LAK gives orthorhombic RuSb [Pnma, No. 62] (remark: not checked against measurements) a Sharvin conductance per unit area through the (001) plane of 0.538 ×10¹⁵ S/m², a Sharvin conductance per unit area through the (100) plane of 0.529 ×10¹⁵ S/m², a Sharvin conductance per unit area through the (010) plane of 0.679 ×10¹⁵ S/m², a Sharvin conductance per unit area through the (110) plane of 0.672 ×10¹⁵ S/m², a Sharvin conductance per unit area through the (101) plane of 0.505 ×10¹⁵ S/m² and a Sharvin conductance per unit area through the (011) plane of 0.688 ×10¹⁵ S/m².
r2SCAN meta-GGA predicts that orthorhombic Ba2Pd [Pnma, No. 62] (r2SCAN structure, axes b < a < c) has a Sharvin conductance per unit area through the (111) plane of 0.243 ×10¹⁵ S/m².
r2SCAN + spin-orbit coupling gives Ca2Au2Pb [P4/mbm] (r2SCAN structure) a Sharvin conductance per unit area through the (001) plane of 0.422 ×10¹⁵ S/m², a Sharvin conductance per unit area through the (100) plane of 0.346 ×10¹⁵ S/m², a Sharvin conductance per unit area through the (110) plane of 0.333 ×10¹⁵ S/m², a Sharvin conductance per unit area through the (101) plane of 0.454 ×10¹⁵ S/m² and a Sharvin conductance per unit area through the (111) plane of 0.455 ×10¹⁵ S/m².
DFT (PBEsol) gives orthorhombic KAu3Sn3 [Pmmn, No. 59] (r2SCAN structure, axes a < b < c) a Sharvin conductance per unit area through the (111) plane of 0.375 ×10¹⁵ S/m².